crystal, symmetry, system, theory, remark, top zone-centre optical mode [1/cm]
CdZnO₂, No. 115, -1.2% biaxial strain parallel to (001), LDA, without LO-TO splitting, 535